Calculated properties

We ran a learned potential, on a structure that the potential relaxed and DFT didn't on CoBeGa2 [I4/mmm] and found that its volume after relaxation with a machine-learning interatomic potential instead of DFT is 11.86 Å³ per atom, its ΔE$_f$ with both energy and relaxation from an ML potential instead of DFT is -0.084 eV atom⁻¹ and its MLIP energy above competing phases (MLIP-relaxed structure, no DFT relaxation) is 193 meV/atom.
When Bi$_2$O$_3$Pb$_3$ [No. 11] is calculated with a learned potential, on a structure that the potential relaxed and DFT didn't, the volume after relaxation with a machine-learning interatomic potential instead of DFT is 25.92 Å³ per atom, the ΔE$_f$ with both energy and relaxation from an ML potential instead of DFT is -0.768 eV atom⁻¹ and the MLIP energy above competing phases (MLIP-relaxed structure, no DFT relaxation) is 80 meV/atom.
When Ag$_3$BaK$_2$Sb$_3$ [No. 193] is calculated with a learned potential, on a structure that the potential relaxed and DFT didn't, the volume after relaxation with a machine-learning interatomic potential instead of DFT is 31.16 Å³ per atom, the ΔE$_f$ with both energy and relaxation from an ML potential instead of DFT is -0.434 eV atom⁻¹ and the MLIP energy above competing phases (MLIP-relaxed structure, no DFT relaxation) is 93 meV/atom.
When BaMg$_6$P$_2$ [No. 123] is calculated with a learned potential, on a structure that the potential relaxed and DFT didn't, the volume after relaxation with a machine-learning interatomic potential instead of DFT is 22.98 Å³ per atom, the ΔE$_f$ with both energy and relaxation from an ML potential instead of DFT is -0.471 eV atom⁻¹ and the MLIP energy above competing phases (MLIP-relaxed structure, no DFT relaxation) is 152 meV/atom.
When Lu$_7$Pd$_7$Y$_2$ [No. 99] is calculated with a learned potential, on a structure that the potential relaxed and DFT didn't, the volume after relaxation with a machine-learning interatomic potential instead of DFT is 21.26 Å³ per atom, the ΔE$_f$ with both energy and relaxation from an ML potential instead of DFT is -0.836 eV atom⁻¹ and the MLIP energy above competing phases (MLIP-relaxed structure, no DFT relaxation) is 22 meV/atom.
When AlSnF5 [P4] is calculated with a learned potential, on a structure that the potential relaxed and DFT didn't, the volume after relaxation with a machine-learning interatomic potential instead of DFT is 13.84 Å³ per atom, the ΔE$_f$ with both energy and relaxation from an ML potential instead of DFT is -3.216 eV atom⁻¹ and the MLIP energy above competing phases (MLIP-relaxed structure, no DFT relaxation) is 42 meV/atom.
When YB2C [I41/amd] is calculated with a learned potential, on a structure that the potential relaxed and DFT didn't, the volume after relaxation with a machine-learning interatomic potential instead of DFT is 11.15 Å³ per atom, the ΔE$_f$ with both energy and relaxation from an ML potential instead of DFT is -0.495 eV atom⁻¹ and the MLIP energy above competing phases (MLIP-relaxed structure, no DFT relaxation) is 137 meV/atom.
We ran a learned potential, on a structure that the potential relaxed and DFT didn't on Li2BaTe2Br [Cmcm] and found that its volume after relaxation with a machine-learning interatomic potential instead of DFT is 29.58 Å³ per atom, its ΔE$_f$ with both energy and relaxation from an ML potential instead of DFT is -1.530 eV atom⁻¹ and its MLIP energy above competing phases (MLIP-relaxed structure, no DFT relaxation) is 79 meV/atom.